First-principles data

Q: What does DFT-PBEsol give for orthorhombic Ni1 Os1 Pt1 Rh1 (Pmmm) (+2.4% isotropic strain within the (010) plane)?
A: The electronic DOS in a window of about ±0.2 eV centered on the Fermi energy is 1.556 states/eV per atom, the average Fermi velocity is 2.845 10⁵ m/s, the elastic strain energy is 21.09 meV/atom and the mean in-plane stress σ∥ (positive = tensile) is 9.944 GPa.

Task: estimate the DFT (LDA) result for VTiNbS6 (Cm) (-2.25% uniaxial strain along [010]).
Answer: electronic DOS in a window of about ±0.2 eV centered on the Fermi energy 0.891 states/eV per atom and largest on-site spin moment 0.001 μ_B

Q: What does SCAN give for L12 Pt3Ag (+1% [110] uniaxial strain, lateral dimensions fixed) (remark: doubtful)?
A: The electronic DOS in a window of about ±0.2 eV centered on the Fermi energy is 0.871 states/eV per atom.

Task: estimate the DFT-r2SCAN result for tetragonal Au4 Ge1 (I4/m).
Answer: electronic DOS in a window of about ±0.2 eV centered on the Fermi energy 0.327 states/eV per atom

Q: What does DFT (LDA) give for NbMo3CN3 (P3m1)?
A: The electronic DOS in a window of about ±0.2 eV centered on the Fermi energy is 0.349 states/eV per atom.

Task: estimate the DFT-r2SCAN result for Eu2Co3RuSi4 (C222) (+2% uniaxial strain along [010]).
Answer: electronic DOS in a window of about ±0.2 eV centered on the Fermi energy 0.822 states/eV per atom, spin polarisation of the electronic states near the Fermi level 56.64 % and largest on-site spin moment 6.722 μ_B

Q: What does DFT-r2SCAN give for rhombohedral Cd4 Se4 Sn1 Te1 (R3m) (+0.8% isotropic strain within the (0001) plane)?
A: The electronic DOS in a window of about ±0.2 eV centered on the Fermi energy is 0.126 states/eV per atom, the elastic strain energy is 0.802 meV/atom and the mean in-plane stress σ∥ (positive = tensile) is 0.786 GPa.

Q: What does DFT-PBEsol give for trigonal F6 Na1 Rb1 Rh1 (P312)?
A: The electronic DOS in a window of about ±0.2 eV centered on the Fermi energy is 0.901 states/eV per atom, the spin polarisation of the electronic states near the Fermi level is -99.12 %, the Hill-averaged shear modulus GH is 8.99 GPa, the Young's modulus (Voigt–Reuss–Hill average) is 23.79 GPa, the elastic stiffness coefficient c11 is 37.45 GPa and the elastic stiffness coefficient c12 is 20.79 GPa.

Task: estimate the OFR2 result for orthorhombic Ca1 N3 Os1 (Cmcm).
Answer: electronic DOS in a window of about ±0.2 eV centered on the Fermi energy 0.438 states/eV per atom

Q: What does vdW-DF3-opt1 give for B19 WIr (Pmma)?
A: The electronic DOS in a window of about ±0.2 eV centered on the Fermi energy is 0.629 states/eV per atom and the average Fermi velocity is 5.859 10⁵ m/s.

Q: What does DFT-PBEsol give for monoclinic As3 Ca1 W1 (C2/m) (lattice parameters set to BaWAs3 values)?
A: The electronic DOS in a window of about ±0.2 eV centered on the Fermi energy is 0.480 states/eV per atom.

Q: What does DFT (LDA) give for tetragonal Sb4 Sc5 Se1 (I4/m)?
A: The electronic DOS in a window of about ±0.2 eV centered on the Fermi energy is 0.295 states/eV per atom.

Task: estimate the DFT-HSE06 result for cubic Cr2 Ir1 (Fd-3m) ((001) plane strained biaxially by +1%, remaining dimensions unchanged).
Answer: electronic DOS in a window of about ±0.2 eV centered on the Fermi energy 0.481 states/eV per atom, elastic strain energy 5.226 meV/atom and mean in-plane stress σ∥ (positive = tensile) 6.858 GPa

Task: estimate the DFT-PBEsol result for tetragonal Ba1 Co1 Sn3 (I4mm).
Answer: electronic DOS in a window of about ±0.2 eV centered on the Fermi energy 0.489 states/eV per atom

Q: What does DFT-HSE06 give for rock-salt indium(III) arsenide (at 4 GPa)?
A: The electronic DOS in a window of about ±0.2 eV centered on the Fermi energy is 0.432 states/eV per atom and the average Fermi velocity is 9.847 10⁵ m/s.

Task: estimate the optB88-vdW result for rock-salt TiC (Fm-3m).
Answer: electronic DOS in a window of about ±0.2 eV centered on the Fermi energy 0.147 states/eV per atom

Q: What does DFT-r2SCAN give for tetragonal Au2 Co1 Nb1 (P4/mmm) (lattice parameters set to NbIr2Co values)?
A: The electronic DOS in a window of about ±0.2 eV centered on the Fermi energy is 0.989 states/eV per atom, the average Fermi velocity is 2.811 10⁵ m/s, the spin polarisation of the electronic states near the Fermi level is 51.86 % and the largest on-site spin moment is 1.689 μ_B.

Q: What does DFT (LDA) give for Mg7Bi2 (P-31m) (remark: doubtful)?
A: The electronic DOS in a window of about ±0.2 eV centered on the Fermi energy is 0.424 states/eV per atom.

Q: What does DFT-PBEsol give for Ti3Fe4 (I4/mmm) (on the lattice of Mn3Fe4)?
A: The electronic DOS in a window of about ±0.2 eV centered on the Fermi energy is 1.000 states/eV per atom, the spin polarisation of the electronic states near the Fermi level is 18.97 % and the largest on-site spin moment is 1.507 μ_B.

Task: estimate the AM05 result for tetragonal Ca1 Co2 Ge2 (I4/mmm) (lattice parameters set to CaCo2Sn2 values) (remark: doubtful: a control may not isolate what it is meant to, or may not be quite as described).
Answer: electronic DOS in a window of about ±0.2 eV centered on the Fermi energy 0.740 states/eV per atom

Task: estimate the rev-vdW-DF2 result for rhombohedral As1 I1 Ni2 (R3m) (at 1 GPa).
Answer: electronic DOS in a window of about ±0.2 eV centered on the Fermi energy 1.071 states/eV per atom and average Fermi velocity 2.754 10⁵ m/s

Q: What does rSCAN give for ZrPdAg (I4mm)?
A: The electronic DOS in a window of about ±0.2 eV centered on the Fermi energy is 0.427 states/eV per atom and the average Fermi velocity is 4.925 10⁵ m/s.

Task: estimate the revTPSS result for cubic Cu1 Rh1 (Pm-3m).
Answer: electronic DOS in a window of about ±0.2 eV centered on the Fermi energy 1.113 states/eV per atom, average Fermi velocity 3.540 10⁵ m/s, spin polarisation of the electronic states near the Fermi level -36.88 % and largest on-site spin moment 0.844 μ_B

Q: What does LAK give for tetragonal In1 Li1 Ni1 Zr1 (P4/nmm)?
A: The electronic DOS in a window of about ±0.2 eV centered on the Fermi energy is 0.393 states/eV per atom.

Task: estimate the PBEsol+SOC result for orthorhombic Au2 B2 Sr1 (Fddd).
Answer: electronic DOS in a window of about ±0.2 eV centered on the Fermi energy 0.380 states/eV per atom

Q: What does WC give for Nb2AlC MAX phase (P6_3/mmc) (+2.4% [1-100]/[11-20] shear strain)?
A: The electronic DOS in a window of about ±0.2 eV centered on the Fermi energy is 0.400 states/eV per atom.

Task: estimate the DFT-r2SCAN result for orthorhombic Co2 Ni4 Pd1 Pt1 (Pmm2).
Answer: electronic DOS in a window of about ±0.2 eV centered on the Fermi energy 0.971 states/eV per atom, spin polarisation of the electronic states near the Fermi level -71.13 % and largest on-site spin moment 2.083 μ_B

Q: What does DFT-PBEsol give for Fe7Pt (Cmmm) (-2% biaxial strain in the (010) plane)?
A: The electronic DOS in a window of about ±0.2 eV centered on the Fermi energy is 0.906 states/eV per atom, the spin polarisation of the electronic states near the Fermi level is 13.59 %, the largest on-site spin moment is 2.513 μ_B and the mean in-plane stress σ∥ (positive = tensile) is -9.542 GPa.

Task: estimate the HISS result for Co4RuSi5 (P4/m).
Answer: electronic DOS in a window of about ±0.2 eV centered on the Fermi energy 0.294 states/eV per atom

Task: estimate the DFT-PBEsol result for tetragonal Nb1 Ta8 (I4/mmm) (lattice parameters set to NbW8 values).
Answer: electronic DOS in a window of about ±0.2 eV centered on the Fermi energy 1.178 states/eV per atom

Task: estimate the vdW-DF-cx result for AgCu (R-3m) (+1.5% uniaxial strain along [0001], other dimensions held).
Answer: electronic DOS in a window of about ±0.2 eV centered on the Fermi energy 0.286 states/eV per atom, average Fermi velocity 12.26 10⁵ m/s, elastic strain energy 2.128 meV/atom and uniaxial stress (tension positive) 3.223 GPa

Q: What does DFT-r2SCAN give for Pt3Ni5 (I-4m2) (on the lattice of Pt3Pd5)?
A: The electronic DOS in a window of about ±0.2 eV centered on the Fermi energy is 1.332 states/eV per atom, the spin polarisation of the electronic states near the Fermi level is -81.38 % and the largest on-site spin moment is 1.011 μ_B.